Computed values

We ran HSE06 on LuFrS₂ in R3̄m, no. 166 and found that its lattice constant a is 4.037 Å, its c lattice constant is 24.46 Å, its theoretical density is 6.670 g/cm^3, its average nearest-neighbor distance is 2.932 Å and its smallest interatomic separation is 2.734 Å.
When an isolated sheet of GaAgP₂Se₆ in P3̄1c, no. 163 (2 layers) is calculated with optPBE-vdW, the cleaving energy is 0.30 J/m2.
We ran PET-OMat-S (machine-learned potential) on the (001) surface of PtNi2 in I41/amd (22.0 Å film) and found that its surface energy γ is 1.99 J/m2.
When Lu substituting for Dy in DyCu4In in F-43m (1 in 4) is calculated with r2SCAN, the electronic density of states near the Fermi level (within about 0.4 eV) is 0.631 states/eV per atom, the spin polarization near the Fermi level is -61.61 %, the total spin magnetic moment of the cell is 14.67 Bohr magnetons and the maximum spin magnetic moment on a single atom is 4.742 Bohr magnetons.
When NiFe₂As in I4̄, no. 82 is calculated with PBEsol (remark: without LO-TO splitting), the highest Γ-point phonon frequency is 348 1/cm.
We ran r2SCAN on a neutral Mo-site vacancy in MoNbCN in P6̄m2, no. 187 (32-atom cell) and found that its electronic density of states near the Fermi level (within about 0.4 eV) is 0.405 states/eV per atom.
We ran HSE06 on Al₂S₃ in R3̄c, no. 167 and found that its incompressibility is 110 GPa.
When the (110) surface of TaRu2In in P4/mmm (4.5 Å film) is calculated with HSE06, the WF is 4.53 eV.